Simulation summary

At the r2SCAN+U level, NiRhTaO<sub>6</sub> (P4<sub>2</sub>nm) shows a m<sub>e</sub>* in the ab plane of 2.6 m0.